First-principles data

optB88-vdW//r2SCAN+rVV10 run on amorphous SiO2 with 4.1×10¹⁴ OH/cm², reaction [C7H17NO2Si]H* + MoCl5 → [C7H17NO2Si]MoCl4* + HCl at a full inhibitor layer of (3-aminopropyl)triethoxysilane (bound by APTES + H* → SiC7H18NO2* + C2H6O; 1.4 per nm²), 1.45 nm² cell (remark: not checked against measurements; an unconfirmed saddle; one patch of a glass that a learned potential made; the slab has a lower form) finished: transition-state energy (relative to the separated reactants) = -0.29 eV, activation barrier (from the adsorbed state) = 0.58 eV
r2SCAN+rVV10 run on amorphous Al2O3 with 7.2 OH per nm², reaction Mo(CO)6 → Mo(CO)5* + CO at a full inhibitor layer of 1-octanethiol (bound by OctSH + OH* → C8H17S* + H2O; 4.5 per nm²), 1.11 nm² cell (remark: not checked against measurements; from a constrained structure, not a true saddle; one patch of a glass that a learned potential made; the slab has a lower form) finished: transition-state energy (relative to the separated reactants) = 3.84 eV, activation barrier (from the adsorbed state) = 4.29 eV